First-principles data

With MS2, we obtain for Al1 Cu4 Ti1 (Cmmm) a density of states within about 0.2 eV of the Fermi level of 0.286 states/eV per atom.
With TASK, we obtain for Bi1 In3 Te6 (R3m) a density of states within about 0.2 eV of the Fermi level of 0.128 states/eV per atom.
With r2SCAN+D4, we obtain for B3 Ga1 N2 Sb2 (Imm2) a density of states within about 0.2 eV of the Fermi level of 0.193 states/eV per atom.
Calculations on Ta3Si4 (I4/mmm) with WC yield a density of states within about 0.2 eV of the Fermi level of 0.416 states/eV per atom.
Calculations on Al2 La1 Pd4 Y1 (P-6m2) with MGGAC yield a density of states within about 0.2 eV of the Fermi level of 0.530 states/eV per atom.
With MS0, we obtain for In3 Ni2 Sr1 (P6/mmm) a density of states within about 0.2 eV of the Fermi level of 0.685 states/eV per atom.
With LDA, we obtain for Ga4 Pt2 Sc1 (R-3m) a density of states within about 0.2 eV of the Fermi level of 0.242 states/eV per atom.
Calculations on Mo1 V2 W1 (Fm-3m) (at 3 GPa) with r2SCAN yield a density of states within about 0.2 eV of the Fermi level of 0.748 states/eV per atom and a mean Fermi velocity of 6.059 10⁵ m/s.
With HSE06, we obtain for Ge6 Hf1 Ta1 Ti1 (P2) a density of states within about 0.2 eV of the Fermi level of 0.240 states/eV per atom.
With LDA, we obtain for Fe1 Rh1 Si2 (P4/mmm) a density of states within about 0.2 eV of the Fermi level of 0.708 states/eV per atom, a mean Fermi velocity of 3.027 10⁵ m/s, a spin polarisation near the Fermi level of 58.19 % and a largest spin moment on one atom of 0.721 μB.
Calculations on TaIrRhZn (I-4m2) (+1.5% uniaxial strain along [001], other dimensions held) with OFR2 yield a density of states within about 0.2 eV of the Fermi level of 0.312 states/eV per atom, a mean Fermi velocity of 6.946 10⁵ m/s, an energy relative to the unstrained cell of 3.493 meV/atom and a uniaxial stress, positive in tension of 5.239 GPa.
Calculations on Ag5 W1 (R32) with LDA (remark: doubtful: the cells may be in different spin or electronic states, so their differences needn't come from the stated change) yield a density of states within about 0.2 eV of the Fermi level of 1.008 states/eV per atom.